When tetragonal Ba2 Cu1 I1 O6 in I4/mmm, tetragonal is calculated with DFT-r2SCAN, the average QTAIM atomic volume of Ba is 21.7 Å3, the average QTAIM atomic volume of Cu is 10.0 Å3, the average QTAIM atomic volume of I is 9.3 Å3 and the average QTAIM atomic volume of O is 12.7 Å3.

We ran r2SCAN+U on orthorhombic Mn2 Ni1 O4 in Fdd2, orthorhombic and found that its electric field gradient V_zz at Ni is 6.06 ×10²¹ V/m², its EFG asymmetry (Ni) is 0.99, its Ni quadrupolar coupling constant C_Q (absolute value) is 23.7 MHz, its highest ν_NQR(Ni) is 13.7 MHz, its electric field gradient V_zz at Mn is 1.20 ×10²¹ V/m² and its EFG asymmetry (Mn) is 0.95.

We ran r2SCAN+rVV10 on rhombohedral Cl8 Cs3 Na1 Rb4 in R3̄m, rhombohedral and found that its mean Bader effective charge Q_B of Cs is 0.84 e, its mean Bader effective charge Q_B of Rb is 0.85 e, its mean Bader effective charge Q_B of Na is 0.91 e and its mean Bader effective charge Q_B of Cl is -0.86 e.

We ran DFT-r2SCAN on rhombohedral Mg3 N8 Ta3 Ti1 in R3̄m, rhombohedral and found that its K_0 is 204 GPa.

When monoclinic La2 Mg1 O12 Ru3 Sr2 in P2₁/c, monoclinic is calculated with DFT-r2SCAN, the net magnetic moment μ is 0.30 Bohr magnetons per atom.

We ran DFT-r2SCAN on tetragonal Ag1 Co1 Pd4 in P4/mmm, tetragonal and found that its DOS at E_F is 0.76 per eV per atom.

When the 119Sn Mössbauer parameters of rhombohedral Fe3 In1 S2 Sn1 in R3̄m, rhombohedral is calculated with DFT-r2SCAN, the Sn Mössbauer shift δ (w.r.t. CaSnO₃ or SnO₂) is 2.36 mm/s, the Mössbauer quadrupole splitting of tin is -3.51 mm/s, the electric field gradient V_zz at Sn is 42.4 ×10²¹ V/m² and the EFG asymmetry (Sn) is 0.00.

When triclinic C₁₈H₂₄I₂ in P1̄, triclinic is calculated with DFT-HSE06, the calculated band gap E_g is 4.29 eV.

When rhombohedral Cu12 Dy2 Ga5 in R3̄m, rhombohedral is calculated with DFT-r2SCAN, the shear modulus G is 51.3 GPa, the Young modulus is 135 GPa, the Poisson coefficient is 0.32, the ρ is 8.87 g/cm³, the incompressibility K is 124 GPa and the universal elastic anisotropy index is 0.09.

When trigonal F6 Ga1 Mg1 Na1 in P3̄1c, trigonal is calculated with DFT-r2SCAN, the calculated band gap E_g is 7.35 eV.

When trigonal Br1 Cr1 Se1 in P3m1, trigonal is calculated with r2SCAN+rVV10, the onset of opposite-spin states below the top of the valence band is 0.41 eV and the conduction band edge splitting ΔE_c between spin channels is 0.73 eV.

When orthorhombic Cu5 Hf1 Pd6 in Cmmm, orthorhombic is calculated with DFT-r2SCAN, the Drude plasma frequency is 4.65 eV, the square root of the mean-square Fermi velocity is 5.96 ×10⁵ m/s, the ρλ is 14.6 ×10⁻¹⁶ Ω m², the smallest principal plasma frequency is 4.14 eV, the plasma frequency along the direction where it is highest is 4.93 eV and the resistivity scaling figure of merit ρλ for the best axis is 13.2 ×10⁻¹⁶ Ω m².

When monoclinic O6 Pb1 V2 in C2/m, monoclinic is calculated with r2SCAN+rVV10, the average QTAIM atomic volume of Pb is 20.3 Å3, the average QTAIM atomic volume of V is 7.1 Å3 and the average QTAIM atomic volume of O is 14.7 Å3.

When monoclinic Rb3 Sc1 Te6 Th2 in C2/m, monoclinic is calculated with r2SCAN+rVV10, the mean Bader effective charge Q_B of Rb is 0.76 e, the mean Bader effective charge Q_B of Sc is 1.63 e, the mean Bader effective charge Q_B of Th is 1.91 e and the mean Bader effective charge Q_B of Te is -1.29 e.

We ran DFT-r2SCAN on orthorhombic Al15 Ir7 Ti8 in Imm2, orthorhombic and found that its volume per atom is 15.0 Å³ per atom.

When monoclinic Au1 Ga1 Ir1 La2 in P2₁/m, monoclinic is calculated with DFT-r2SCAN, the formation energy per atom is -0.81 eV per atom.

We ran r2SCAN+rVV10 on monoclinic Nd2 Pm1 Se6 Tl3 in C2/m, monoclinic and found that its mean Bader effective charge Q_B of Tl is 0.57 e, its mean Bader effective charge Q_B of Nd is 1.86 e, its mean Bader effective charge Q_B of Pm is 1.86 e and its mean Bader effective charge Q_B of Se is -1.21 e.

We ran DFT-HSE06 on K2CdSn in Cmcm and found that its calculated smallest direct gap is 0.60 eV, its calculated electronic band gap E_g with SOC included is 0.30 eV and its calculated min. direct gap (incl. SOC) is 0.61 eV.

When Sc8GeAs3Te4 in R-3m is calculated with DFT-r2SCAN, the Drude plasma frequency is 3.45 eV, the square root of the mean-square Fermi velocity is 5.08 ×10⁵ m/s, the ρλ is 21.6 ×10⁻¹⁶ Ω m², the smallest principal plasma frequency is 2.57 eV, the plasma frequency along the direction where it is highest is 3.82 eV and the resistivity scaling figure of merit ρλ for the best axis is 17.9 ×10⁻¹⁶ Ω m².

We ran r2SCAN+rVV10 on monoclinic Na1 Po2 Sb1 in C2/c, monoclinic and found that its imaginary part of the dielectric constant due to interband transitions at 3 eV is 14 and its imaginary part of the dielectric constant due to interband transitions at 5 eV is 3.5.

When tetragonal Co1 Cr1 Cu1 O4 in P4₁22, tetragonal is calculated with r2SCAN+U, the mean Bader effective charge Q_B of Cu is 1.20 e, the mean Bader effective charge Q_B of Co is 1.50 e, the mean Bader effective charge Q_B of Cr is 1.87 e and the mean Bader effective charge Q_B of O is -1.14 e.

When cubic Al3 Mg1 in Pm3̄m, cubic is calculated with DFT-r2SCAN, the mean Bader effective charge Q_B of Mg is 1.55 e and the mean Bader effective charge Q_B of Al is -0.52 e.

We ran DFT-r2SCAN on tetragonal Bi1 N1 Ni1 Sr2 in P4/mmm, tetragonal and found that its spectral reflectance R(λ) at 450 nm is 36 %, its spectral reflectance R(λ) at 550 nm is 47 %, its spectral reflectance R(λ) at 633 nm is 48 % and its spectral reflectance R(λ) at 650 nm is 49 %.

We ran DFT-r2SCAN on monoclinic Cu1 Sc2 Zn2 in C2/m, monoclinic and found that its DOS at E_F is 0.71 per eV per atom.